clean (111) surface of copper, Cl atom (bonded to 3 Cu of the surface; one of 2 alike) of the adsorbed product of the step WCl4* → WCl3* + Cl* (earlier: WCl5 dissociates at its bond to Cl), adsorbate coverage of 1.14 per nm² / r2SCAN on r2SCAN+rVV10 geometries (remark: the product may have lower forms) / net Bader charge of the chlorine atom in the ground state: -0.53 e / Cl Bader charge (core-hole state, incl. hole charge): -0.02 e / Bader electrons gained by the adsorbate upon core-hole creation (overestimates the charge transfer): 0.62
bare GaN(10-10), Cl atom (in Cl3Si; bonded to Si, and to Ga of the surface) of reacted SiCl4 (split into Cl3Si (on Ga and N) and Cl (on Ga)), coverage 1.01 per nm² / r2SCAN on r2SCAN+rVV10 geometries (remark: other products may be lower) / net Bader charge of the chlorine atom in the ground state: -0.70 e / Cl Bader charge (core-hole state, incl. hole charge): -0.01 e / Bader electrons gained by the adsorbate upon core-hole creation (overestimates the charge transfer): 0.22
hydroxylated (0001) surface of wurtzite ZnO with 5.6 bridging OH groups per nm², Cl atom (bonded to 2 F, and to O of the surface) of intact adsorbed ClF3, adsorbate coverage of 0.92 per nm² / r2SCAN on r2SCAN+rVV10 geometries (remark: the slab has an unscreened polarization field; partly dissociated, with a bond stretched by over 18%; at best metastable, as a reacted form is lower; a bond of the surface opens; less sure, as electrons probably drifted into a level that the hole pulls down) / Cl Bader charge (core-hole state, incl. hole charge): 1.06 e / Bader electrons gained by the adsorbate upon core-hole creation (overestimates the charge transfer): 0.70
AlN(0001) with 3/4 ML of F (1 ML = one per top-layer Al atom), Cl atom (bonded to Al of the surface) of reacted SiMe3Cl (split into C3H9Si (on F) and Cl (on Al)), adsorbate coverage of 1.00 per nm² / r2SCAN on r2SCAN+rVV10 geometries (remark: the slab has an unscreened polarization field; other products may be lower) / net Bader charge of the chlorine atom in the ground state: -0.79 e / Cl Bader charge (core-hole state, incl. hole charge): 0.00 e / Bader electrons gained by the adsorbate upon core-hole creation (overestimates the charge transfer): 0.17
amorphous HfO2 with 6.7 F per nm², Cl atom (bonded to B, and to Hf of the surface; Cl-B 1.87 Å, Cl-surface Hf 3.00 Å) of intact adsorbed BCl3, coverage 0.84 per nm² / r2SCAN on r2SCAN+rVV10 geometries (remark: one small patch, and a learned potential made the glass; the surface is metastable, as it has a lower form) / net Bader charge of the chlorine atom in the ground state: -0.70 e / Cl Bader charge (core-hole state, incl. hole charge): 0.03 e / Bader electrons gained by the adsorbate upon core-hole creation (overestimates the charge transfer): 0.17
pristine NiAl (110) facet, Cl atom (bonded to W) of intact adsorbed WCl6, adsorbate coverage of 1.08 per nm² / r2SCAN on r2SCAN+rVV10 geometries (remark: partly dissociated, with a bond stretched by over 18%; may be in another magnetic state; at best metastable, as a reacted form is lower; a charge-transfer final state, so the main line may lie higher) / Cl Bader charge (core-hole state, incl. hole charge): 0.02 e / Bader electrons gained by the adsorbate upon core-hole creation (overestimates the charge transfer): 0.93
clean C54-TiSi<sub>2</sub>(001), Cl atom (in Cl4W; bonded to W, and to Ti of the surface; one of 4 alike) of reacted WCl5 (split into Cl4W (on Si and Ti) and Cl (on Ti)), adsorbate coverage of 0.64 per nm² / r2SCAN on r2SCAN+rVV10 geometries (remark: the thin slab distorts; the surface is metastable, as it has a lower form; other products may be lower) / net Bader charge of the chlorine atom in the ground state: -0.64 e / Cl Bader charge (core-hole state, incl. hole charge): -0.05 e / Bader electrons gained by the adsorbate upon core-hole creation (overestimates the charge transfer): 0.61 / range of initial-state Cl 2p3/2 core-level shifts among like atoms (max − min): 0.33 eV
bare Co(0001), Cl atom (bonded to Ti, and to 2 Co of the surface; one of 2 alike) of intact adsorbed TiCl4, coverage 1.19 per nm² / r2SCAN on r2SCAN+rVV10 geometries / net Bader charge of the chlorine atom in the ground state: -0.60 e / Cl Bader charge (core-hole state, incl. hole charge): -0.06 e / Bader electrons gained by the adsorbate upon core-hole creation (overestimates the charge transfer): 0.61 / range of initial-state Cl 2p3/2 core-level shifts among like atoms (max − min): 0.05 eV
La<sub>2</sub>O<sub>3</sub>(0001) (hexagonal phase, clean surface), Cl atom (in Cl2HSi; bonded to Si, and to La of the surface; one of 2 alike) of reacted SiHCl3 (split into Cl2HSi (on La and O) and Cl (on La)), adsorbate coverage of 0.83 per nm² / r2SCAN on r2SCAN+rVV10 geometries (remark: other products may be lower; a little less sure, as it converged slowly) / Cl Bader charge (core-hole state, incl. hole charge): 0.01 e / Bader electrons gained by the adsorbate upon core-hole creation (overestimates the charge transfer): 0.14
(0001)-oriented α-Al<sub>2</sub>O<sub>3</sub> with its surface hydroxylated to 15.3 bridging OH per nm², Cl atom (in Cl2Si; bonded to Si; accepting an H bond from O; Cl-Si 2.19 Å) of the adsorbed product of the step O-H* + O-SiCl3* → (O)2SiCl2* + HCl (earlier: SiCl4 binds at O-H and loses Cl as HCl), adsorbate coverage of 0.73 per nm² / r2SCAN on r2SCAN+rVV10 geometries (remark: the product may have lower forms) / net Bader charge of the chlorine atom in the ground state: -0.75 e / Cl Bader charge (core-hole state, incl. hole charge): 0.01 e / Bader electrons gained by the adsorbate upon core-hole creation (overestimates the charge transfer): 0.20
additional Cl atom in a-W<sub>36</sub>Si<sub>14</sub>N<sub>50</sub>, in one cell, at the most stable site, with nearby atoms Si 2.12, W 2.53, W 3.14 Å away / r2SCAN (remark: a most stable site has a host atom moved to another place, and a lower one may have been missed; a learned potential made the glass) / net Bader charge of the chlorine atom: -0.74 e / estimated partial volume per Cl atom: 13.3 Å^3 / maximum atomic displacement in the host (occurring for W): 3.49 angstrom
non-crystalline SiO<sub>2</sub> carrying 4.1 OH per nm² of surface, Cl atom (in a molecule with no bond to the surface; bonded to Si; one of 2 alike) of intact adsorbed SiMe2Cl2, adsorbate coverage of 0.69 per nm² / r2SCAN on r2SCAN+rVV10 geometries (remark: one small patch, and a learned potential made the glass; the surface is metastable, as it has a lower form) / net Bader charge of the chlorine atom in the ground state: -0.76 e / Cl Bader charge (core-hole state, incl. hole charge): 0.01 e / Bader electrons gained by the adsorbate upon core-hole creation (overestimates the charge transfer): 0.05 / range of initial-state Cl 2p3/2 core-level shifts among like atoms (max − min): 0.10 eV
clean (111) surface of platinum, Cl atom (bonded to 3 Pt of the surface; one of 2 alike) of the adsorbed product of the step SiH2Cl* → SiH2* + Cl* (earlier: SiH2Cl2 dissociates at its bond to Cl), adsorbate coverage of 0.94 per nm² / r2SCAN on r2SCAN+rVV10 geometries (remark: the program warned about the relaxation's electronic state; the product may have lower forms) / net Bader charge of the chlorine atom in the ground state: -0.32 e / Cl Bader charge (core-hole state, incl. hole charge): 0.03 e / Bader electrons gained by the adsorbate upon core-hole creation (overestimates the charge transfer): 0.69 / range of initial-state Cl 2p3/2 core-level shifts among like atoms (max − min): 0.11 eV
clean (-111)-oriented monoclinic ZrO<sub>2</sub> surface, Cl atom (in Cl5W; bonded to W, and to Zr of the surface; one of 2 alike) of reacted WCl6 (split into Cl5W (on O and Zr) and Cl (on Zr)), adsorbate coverage of 0.75 per nm² / r2SCAN on r2SCAN+rVV10 geometries (remark: other products may be lower; less sure, as electrons probably drifted into a level that the hole pulls down) / Cl Bader charge (core-hole state, incl. hole charge): 0.06 e / Bader electrons gained by the adsorbate upon core-hole creation (overestimates the charge transfer): 0.19
β-Si3N4(0001) with 6.0 Si-H and 6.0 NH per nm², Cl atom (bonded to Hf; one of 4 alike) of intact adsorbed HfCl4, coverage 0.67 per nm² / r2SCAN on r2SCAN+rVV10 geometries / net Bader charge of the chlorine atom in the ground state: -0.58 e / Cl Bader charge (core-hole state, incl. hole charge): 0.09 e / Bader electrons gained by the adsorbate upon core-hole creation (overestimates the charge transfer): 0.10 / range of initial-state Cl 2p3/2 core-level shifts among like atoms (max − min): 0.31 eV
TiAlN2 (I41/amd), interstitial Cl, another low site, Cl takes a site of N and pushes that atom out, Cl next to 3 Al and 3 Ti and 5 N, host N displaced off the lattice sites, 0.24 Å from the nearest ideal N site / r2SCAN / Cl Bader charge: -0.97 e / QTAIM atomic basin volume of Cl: 14.8 Å^3
fluorinated β-Ga<sub>2</sub>O<sub>3</sub>(010) surface carrying 2.9 terminal plus 8.7 bridging F per nm², Cl atom (bonded to 2 Ga of the surface) of reacted HfCl4 (split into Cl3Hf (on F and Ga) and Cl (on Ga)), adsorbate coverage of 0.73 per nm² / r2SCAN on r2SCAN+rVV10 geometries (remark: the surface is metastable, as it has a lower form; other products may be lower) / net Bader charge of the chlorine atom in the ground state: -0.53 e / Cl Bader charge (core-hole state, incl. hole charge): 0.10 e / Bader electrons gained by the adsorbate upon core-hole creation (overestimates the charge transfer): 0.30
clean (111) surface of rhodium, Cl atom (in Cl3W; bonded to W, and to Rh of the surface) of the adsorbed product of the step WCl4* → WCl3* + Cl* (earlier: WCl5 dissociates at its bond to Cl), adsorbate coverage of 1.01 per nm² / r2SCAN on r2SCAN+rVV10 geometries (remark: the product may have lower forms) / net Bader charge of the chlorine atom in the ground state: -0.48 e / Cl Bader charge (core-hole state, incl. hole charge): -0.01 e / Bader electrons gained by the adsorbate upon core-hole creation (overestimates the charge transfer): 0.78